Calculated properties

monoclinic CsScSn2O6 (space group C2/m, #12) was studied in r²SCAN+rVV10, where its total magnetic moment per atom equals 0.00 μB/atom.